First-principles data

[HISS] SnReS4 [C2/m]: net moment = 0.5 μB per atom
[HSE06] Fe5Ni4Si3 [Imm2], Imm2 order with 83% unlike pairs: net moment = 1.2 μB per atom
[HSE06] Co7CuN2 [P4/mmm]: net moment = 1.2 μB per atom
[r2SCAN] NaAu3VTe4 [P-43m]: net moment = 0.1 μB per atom
[r²SCAN-L] Mn2AlGaN [P4/mmm]: net moment = 1.0 μB per atom
[HSE03] VZr3Se5Te3 [P3m1], on the lattice of VPt3Se5Te3: net moment = 0.1 μB per atom
[PBEsol+SOC] Mn4Fe2GeSi [P-4m2], -3.6% equibiaxial strain in (001) (remark: doubtful): net moment = 0.5 μB per atom
[PBEsol] Ni8N [Fm-3m], +1.5% uniaxial strain along [001], other dimensions held: net moment = 0.3 μB per atom